First-principles data

## amorphous SiO2 with 4.1 OH per nm², (cyclopentadienyl)tris(dimethylamido)hafnium adsorbed on a full inhibitor layer of 1,2,4-triazole (bound by triazole + OH* → C2H2N3* + H2O; 3.4 per nm²), 1.45 nm² cell
transition-state theory on ωB97M-V//r2SCAN+rVV10 results
remark: not checked against measurements; one patch of a glass that a learned potential made; the slab has a lower form; with estimated vibrations
activation energy of non-dissociative desorption at 250 °C (Arrhenius): 0.92 eV
lg(k<sub>des</sub>/s⁻¹), molecular desorption, T = 150 °C: 8.1
lg(k<sub>des</sub>/s⁻¹), molecular desorption, T = 250 °C: 10.3
lg(k<sub>des</sub>/s⁻¹), molecular desorption, T = 350 °C: 11.7